CClN (Imm2, orthorhombic) by AFQMC => cohesive energy 4.228 eV/atom